Simulation summary

Ta₃NbP₄ in Pmm2, orthorhombic, neutral P monovacancy (site 2 of 4), 32-atom simulation cell by HSE12s => average DOS within approximately ±0.4 eV of the Fermi level 0.224 states/eV per atom
ScFe₆Ge₄ in R3̄m, rhombohedral by PBEsol (remark: not the ground state) => average DOS within approximately ±0.4 eV of the Fermi level 0.998 states/eV per atom, spin polarization around the Fermi energy -39.11 %, largest on-site spin moment 1.730 μB
MgNi₂ in Fd3̄m, cubic, Co dopant on a Ni site, site fraction 1/16 by AM05 => average DOS within approximately ±0.4 eV of the Fermi level 0.912 states/eV per atom, spin polarization around the Fermi energy -8.10 %, largest on-site spin moment 1.084 μB
Mg₃Rh₃In in R3̄m, rhombohedral by SCAN+rVV10 => average DOS within approximately ±0.4 eV of the Fermi level 0.291 states/eV per atom
Ta3CN2 in P-6m2, S substituting for N (site 1 of 2), 1 in 16 by r2SCAN => average DOS within approximately ±0.4 eV of the Fermi level 0.326 states/eV per atom
NaAlSi in P4/nmm, tetragonal, neutral Al antisite on the Si site, 24-atom simulation cell by WC (remark: doubtful) => average DOS within approximately ±0.4 eV of the Fermi level 0.184 states/eV per atom
TaMo₂B₂ in P4/mbm, tetragonal by TM => average DOS within approximately ±0.4 eV of the Fermi level 0.462 states/eV per atom
ZrTi₃B₂ in Cm, monoclinic by HISS => average DOS within approximately ±0.4 eV of the Fermi level 0.454 states/eV per atom, excess enthalpy over a mechanical mixture of C2/m Zr₂B and C2/m Ti₂B 54.84 meV atom⁻¹
CsCl-type rhodium aluminide by WC => average DOS within approximately ±0.4 eV of the Fermi level 0.341 states/eV per atom
Ta₁₃Cr₃ in Amm2, orthorhombic by r²SCAN+SOC => average DOS within approximately ±0.4 eV of the Fermi level 1.167 states/eV per atom
UPtAl in P6̄2m, hexagonal, Cd dopant on an Al site, site fraction 1/9 by PBEsol => average DOS within approximately ±0.4 eV of the Fermi level 1.859 states/eV per atom, spin polarization around the Fermi energy 63.50 %, total magnetic moment per cell 17.53 μB, largest on-site spin moment 1.758 μB
RbMnVBr₆ in P312, trigonal, neutral vanadium interstitial, 27-atom simulation cell by LDA => average DOS within approximately ±0.4 eV of the Fermi level 0.499 states/eV per atom, spin polarization around the Fermi energy 98.93 %, total magnetic moment per cell 26 μB, largest on-site spin moment 4.583 μB
A15 Mo3Pt in Pm-3n by optPBE-vdW => average DOS within approximately ±0.4 eV of the Fermi level 1.059 states/eV per atom
TaNbWMo in Cmm2, orthorhombic, neutral Nb monovacancy, 36-atom simulation cell by PBEsol => average DOS within approximately ±0.4 eV of the Fermi level 0.747 states/eV per atom
SnGe₄ in Cm, monoclinic by HSE06 => average DOS within approximately ±0.4 eV of the Fermi level 0.017 states/eV per atom
AgAl in Fd-3m, Ge substituting for Al, 1 in 16 by r2SCAN => average DOS within approximately ±0.4 eV of the Fermi level 0.320 states/eV per atom
SrCa₂Cu₂ in Cc, monoclinic by vdW-DF2 => average DOS within approximately ±0.4 eV of the Fermi level 0.673 states/eV per atom
TiIr5 in Cmmm, neutral Ir vacancy (site 3 of 3), 36-atom cell by MS-B86bl => average DOS within approximately ±0.4 eV of the Fermi level 0.820 states/eV per atom
SrIr₂Zn in R3̄m, rhombohedral by HSE06 => average DOS within approximately ±0.4 eV of the Fermi level 0.480 states/eV per atom
Y4SiSbTe2 in P2/m, neutral Te vacancy (site 1 of 2), 32-atom cell by HISS => average DOS within approximately ±0.4 eV of the Fermi level 0.272 states/eV per atom
TaIrSi in Pnma by vdW-DF3-opt1 => average DOS within approximately ±0.4 eV of the Fermi level 0.320 states/eV per atom
hexagonal niobium diboride by optB88-vdW => average DOS within approximately ±0.4 eV of the Fermi level 0.336 states/eV per atom
Ta₁₃Nb₃ in Amm2, orthorhombic, neutral Ta monovacancy (site 2 of 7), 32-atom simulation cell by N12 (remark: doubtful) => average DOS within approximately ±0.4 eV of the Fermi level 1.247 states/eV per atom
TiCu₂Al in P4mm, tetragonal, Hf dopant on a Ti site (site 2 of 3), site fraction 1/12 by r2SCAN => average DOS within approximately ±0.4 eV of the Fermi level 0.425 states/eV per atom
La₂ScTe₂S₂ in I4/mmm, tetragonal, neutral Te antisite on the S site, 35-atom simulation cell by PBEsol => average DOS within approximately ±0.4 eV of the Fermi level 0.607 states/eV per atom
In₂Se (indium(I) selenide) in C2/m, monoclinic, Pb dopant on an In site (next to 4 In and 2 Se), site fraction 1/16 by HSE06 => average DOS within approximately ±0.4 eV of the Fermi level 0.197 states/eV per atom
YSi2 in P6/mmm, Ag substituting for Y, 1 in 8 by AM05 => average DOS within approximately ±0.4 eV of the Fermi level 0.483 states/eV per atom
Sr₂MgRhO₆ in R3̄, rhombohedral by MS0 (remark: not the ground state; doubtful: the run may have ended in a false, metastable or unconverged electronic or spin state) => average DOS within approximately ±0.4 eV of the Fermi level 0.640 states/eV per atom, largest on-site spin moment 0.000 μB
Sc4Zr2Al2SiC in I4/mmm by LAK => average DOS within approximately ±0.4 eV of the Fermi level 0.412 states/eV per atom
Zr5C3N2 in R-3m, neutral N vacancy, 40-atom cell by LDA => average DOS within approximately ±0.4 eV of the Fermi level 0.231 states/eV per atom
Rh₇Pt₅ in C2/m, monoclinic, Au dopant on a Pt site (next to 3 Pt and 9 Rh), doped with 6.67% gold by PBEsol => average DOS within approximately ±0.4 eV of the Fermi level 1.539 states/eV per atom
Sr₂PdAg in P2₁/m, monoclinic, neutral Ag monovacancy, 32-atom simulation cell by r2SCAN => average DOS within approximately ±0.4 eV of the Fermi level 0.463 states/eV per atom